HSE06 run on Ir4CuPd3 [C222] finished: density of states within about 0.4 eV of the Fermi energy = 0.612 states/eV per atom, VRH shear modulus G = 122.0 GPa, modulus of elasticity (Hill average) = 320.1 GPa, highest phonon frequency at q = 0 for the cell used in the calculation = 251.2 cm⁻¹, excess enthalpy over a mechanical mixture of I41/amd IrCu and I41/amd IrPd = -31.30 meV atom⁻¹, Poisson's ratio (Hill) = 0.312
PET-OMat-S (machine-learned potential) run on MgVCo2 intermetallic [P4/mmm], (110) face, 8.1-Å-thick slab finished: surface energy γ = 1.9 J/m2
HSE06+D3(BJ) run on TaMoS3Te [Pm], neutral vacant sulfur site (Va_S) (site 6 of 6), supercell size: 24 atoms finished: density of states within about 0.4 eV of the Fermi energy = 0.236 states/eV per atom
PET-OMAD-S (machine-learned potential) run on Ir3Rh intermetallic [C2/m], neutral vacant iridium site (Va_Ir) (site 2 of 3), Ir-rich case, periodic cell with 32 atoms finished: defect formation enthalpy ΔHf = 1.8 eV
r²SCAN+rVV10 run on Y2MnAsO8 [I-4m2], (100) face, 10.6-Å-thick slab finished: net spin moment = 0.2 μ_B/atom
r²SCAN run on scandium zirconium oxide (Sc3ZrO) [Pm-3m], neutral vacant scandium site (Va_Sc), supercell size: 40 atoms finished: mean outward relaxation of the nearest neighbours around the defect = 0.162 angstrom, maximum displacement of a host atom from its unrelaxed position = 0.162 angstrom
r²SCAN+rVV10 run on Ge2SnF8, neutral tin-on-germanium antisite defect (Sn_Ge) in a sheet, supercell size: 33 atoms (remark: doubtful) finished: valence band maximum below the vacuum level = 7.1 eV
r²SCAN run on Li2SiS3 [Imm2] finished: optical transition energy (median) = 7.662 eV
PET-OMat-S (machine-learned potential) run on CaAgZnSi2 [I-4m2], Cd substituting for Ag, 1 in 5 finished: ΔE_sub = 0.5 eV
HSE06 run on LaPt2Zn2 intermetallic [I4/mmm], (100) face, 6.0-Å-thick slab finished: calculated E_gap = 0.0 eV
r²SCAN run on MnPt4Fe5 intermetallic [P4/m] (remark: doubtful: it includes the strain energy of another functional's geometry) finished: enthalpy of formation = -0.3 eV per atom
r²SCAN run on Ru2NiAg intermetallic [Cmmm] finished: density of states within about 0.4 eV of the Fermi energy = 1.350 states/eV per atom
GGA-PBEsol run on YLuNBi [P4/nmm] finished: calculated E_gap = 0.0 eV
HSE06 run on Ta2Mo3 [R-3m], (0001) surface, 9.3 Å film finished: density of states within about 0.2 eV of the Fermi energy = 0.820 states/eV per atom
LDA run on titanium cobalt silicide (TiCoSi) [P-62m], cobalt-site nickel (Ni_Co), 1 in every 9 substituted (remark: doubtful: it includes the strain energy of another functional's geometry) finished: ΔE_sub = 0.0 eV
HSE03 run on tungsten molybdenum sulfide (WMo2S6), freestanding sheet finished: E_vac − E_CBM = 4.3 eV